Simulation summary

crystal; space group; case; theory; result; lab value
Zr2SF; P6_3/mmc, No. 194; -; DFT-PBE; magnetization M 0.00 μ_B/atom; -
MgSn2F6; P2_1/c, No. 14; -; DFT-r2SCAN; volume per atom 19.1 Å³/atom; -
Li3Fe5O8; P1, No. 1; -; r²SCAN+U; "crystal density 3.89 g/cc; energy relative to competing phases 41 meV/atom"; -
Pd3Zn2Al; P4/mmm, No. 123; -; DFT-r2SCAN; "shear modulus of elasticity 37 GPa; E-modulus 103 GPa"; -
BaMg2P2; P-3m1, No. 164; -; LAK; "crystal density 3.25 g/cc; energy relative to competing phases -112 meV/atom"; -
VMo2N3; P-62m, No. 189; -; DFT-r2SCAN; "crystal density 8.25 g/cc; cohesive energy E_c 5.79 eV atom⁻¹; electronic density of states at the Fermi level N(E_F) 0.51 per eV per atom"; -
V2SiB2; Pmmn, No. 59; spin-restricted; DFT-PBE; bulk elastic modulus 241 GPa; -
CsLuF4; Cmme, No. 67; -; DFT-r2SCAN; magnetization M 0.00 μ_B/atom; -
Cr2IrB2; Pnnm, No. 58; -; DFT-r2SCAN; "crystal density 10.36 g/cc; energy relative to competing phases 18 meV/atom; cohesive energy E_c 5.65 eV atom⁻¹; electronic density of states at the Fermi level N(E_F) 0.42 per eV per atom"; -
La2IrSi; Pmc21; -; DFT-r2SCAN; "crystal density 8.22 g/cc; cohesive energy E_c 5.74 eV atom⁻¹; electronic density of states at the Fermi level N(E_F) 0.90 per eV per atom"; -
Tl3B2Cl9; P-1, No. 2; -; r²SCAN+rVV10; theoretical E_g^dir 2.66 eV; -
Na5AgBi2; Pmmn, No. 59; -; r²SCAN+rVV10; "crystal density 4.71 g/cc; energy relative to competing phases 38 meV/atom; cohesive energy E_c 2.12 eV atom⁻¹; electronic density of states at the Fermi level N(E_F) 0.01 per eV per atom"; -
Eu2RhPd; Fm-3m; -; DFT-r2SCAN; "crystal density 9.58 g/cc; energy relative to competing phases 92 meV/atom; cohesive energy E_c 3.96 eV atom⁻¹; electronic density of states at the Fermi level N(E_F) 2.04 per eV per atom"; -
Na3Al(BO3)2; P-3, No. 147; -; DFT-r2SCAN; "crystal density 2.83 g/cc; cohesive energy E_c 5.53 eV atom⁻¹"; -
Rb2PtC4; P-3m1, No. 164; -; r²SCAN+rVV10; bulk elastic modulus 39 GPa; -
BiAl4Se5; Pmm2, No. 25; -; r²SCAN+rVV10; energy relative to competing phases 16 meV/atom; -
BaSO4; I-42m, No. 121; -; DFT-PBE; E_f -2.22 eV atom⁻¹; BaSO4 (barite, Pnma): formation enthalpy = -1465 kJ/mol, or -2.531 eV/atom (298 K)
MgCuZn; Imma, No. 74; -; DFT-r2SCAN; bulk elastic modulus 93 GPa; MgCuZn (phase not stated): bulk modulus = 58 GPa
Sr2ZnWO6; I4/m; -; DFT-HSE06; theoretical band gap E_g 4.61 eV; -
CaGa2O4; Fd-3m; -; r²SCAN+U; bulk elastic modulus 166 GPa; -
K4CuO4; I4/m, No. 87; -; DFT-r2SCAN; "maximum on-site magnetic moment 0.23 Bohr magnetons; magnetization 0.07 T; ferromagnetic stabilization energy relative to the lowest competing magnetic order 0.0 meV per magnetic atom"; -
NaCr2H6; Fm-3m, No. 225; -; DFT-r2SCAN; E_f -0.05 eV atom⁻¹; -
PbF4; I4/mmm, No. 139; -; r²SCANh; "theoretical E_g^dir 4.08 eV; crystal density 6.47 g/cc"; density = 6.7 g/cm³ (tetragonal, 298 K)
NaTlSe2; I4/mcm, No. 140; -; HSEsol; "theoretical E_g^dir 1.72 eV; crystal density 6.33 g/cc; energy relative to competing phases 1 meV/atom"; -
LiTi2C; P6_3/mmc, No. 194; -; DFT-r2SCAN; E_f -0.42 eV atom⁻¹; -
KYBe4N4; P4/mcc, No. 124; -; r²SCAN+rVV10; bulk elastic modulus 127 GPa; -
YAcPdSe2S; Cmcm, No. 63; -; DFT-r2SCAN; magnetization M 0.00 μ_B/atom; -
HoMgPdH; P-62m, No. 189; -; DFT-r2SCAN; volume per atom 16.2 Å³/atom; -
berlinite-type BPO4; -; -; DFT-PBE; magnetization M 0.00 μ_B/atom; -
Na4GaS3; I-4, No. 82; -; DFT-r2SCAN; magnetization M 0.00 μ_B/atom; -
SrCdMn2O6; C222_1, No. 20; -; r²SCAN+U; volume per atom 11.4 Å³/atom; -
Hg4MnSe5; R3m; -; r²SCAN+rVV10; "maximum on-site magnetic moment 4.28 Bohr magnetons; magnetization 0.00 T; absolute spin polarisation at the Fermi level 0.0 %; ferromagnetic stabilization energy relative to the lowest competing magnetic order -79 meV per magnetic atom"; -